Compound	Space group	Functional	Result
Ba4 Bi3 O12 Sb1	C2/m, #12	r²SCAN	volume 16.1 Å³/atom
Al3 Ni1 Sc1	P21/m, #11	r²SCAN	nearest neighbours (Ni–Al) 2.35 Å; nearest neighbours (Sc–Ni) 2.87 Å
Al1 Ru3 Y2	R-3m, #166	r²SCAN	energy of formation -0.47 eV/atom
Ge2 Hf1 Rh3	P63/mmc, #194	r²SCAN	elastic constant (C11) 336 GPa; elastic constant (C12) 183 GPa; elastic constant (C13) 138 GPa; elastic constant (C33) 294 GPa; elastic constant (C44) 69.4 GPa
C8H2Cl2O4Zn	P21/c, #14	r2SCAN+rVV10	electron mass within layers 3.1 m_e; electron density of states mass 3.6 m_e; effective density of conduction states at 300 K 1.7e+20 per cm³; distance to the next conduction band 0.10 eV; hole mass 5.2 m_e; hole mass within layers 3.5 m_e
TaNiSe3	P21/m	r2SCAN+rVV10	states at the Fermi level per eV per atom of its element (Ni 3d) 0.83; states at the Fermi level per eV per atom of its element (Ta 5d) 0.29; states at the Fermi level per eV per atom of its element (Se 4p) 0.27
Rh2SbO6	P42/mnm	r²SCAN	energy of formation -1.18 eV/atom
BaAg2SeS	I4cm	r2SCAN+rVV10	theoretical band gap 1.04 eV
Al1 Cu1 Ni1 Zn1	P4mm, #99	r²SCAN	permittivity at 633 nm (ε1) -5.2; permittivity at 633 nm (ε2) 7.7
As2 Co1 Mg2 Rh1	Ibam, #72	r²SCAN	quadrupole coupling size (Co) 13.9 MHz; highest NQR line (Co) 2.98 MHz; field gradient Vzz (Rh) -1.28 ×10²¹ V/m²; field gradient's asymmetry (Rh) 0.00; field gradient Vzz (As) -9.06 ×10²¹ V/m²; field gradient's asymmetry (As) 0.19
Bi2 O4 Sr1	R-3m, #166	r2SCAN+rVV10	mean electron mass 1.60 m_e
B1 Mg1 O4 Y1	Pnma, #62	r²SCAN	theoretical band gap 5.03 eV
BaY2Cl8	C2/c	r2SCAN+rVV10	mean Bader basin volume (Ba) 26.1 Å³; mean Bader basin volume (Y) 14.0 Å³; mean Bader basin volume (Cl) 29.9 Å³
Ca1 In4 Y3	R-3m, #166	r²SCAN	mean Bader charge (Ca) 1.29 e; mean Bader charge (Y) 1.43 e; mean Bader charge (In) -1.40 e
F4 Na1 Ti1	Pbcn, #60	r2SCAN+U	mean Bader basin volume (Na) 8.3 Å³; mean Bader basin volume (Ti) 8.1 Å³; mean Bader basin volume (F) 15.7 Å³
ThZnAsN	R-3m	r²SCAN	mean Bader basin volume (Th) 20.3 Å³; mean Bader basin volume (Zn) 14.4 Å³; mean Bader basin volume (As) 26.5 Å³; mean Bader basin volume (N) 15.5 Å³